{"formula": "InGaZnO4 (amorphous, low density, 4.75 g/cm³)", "case": "O atom (bonded to 2 In and 2 Zn; 2.80 Å from the defect) at an O vacancy holding two H (charge 0; as two H on metals; the missing O was bonded to 2 In, 1 Ga and 1 Zn; nearest metals In at 2.0 Å, Ga at 2.3 Å, In at 2.5 Å, Zn at 2.5 Å and Zn at 3.4 Å)", "xc": "LAK on r2SCAN geometries", "remark": "such values missed their lab check; a learned potential made the glass; the sign means little, as η is near 1", "quadrupole coupling C_Q of ¹⁷O [MHz]": 1.79}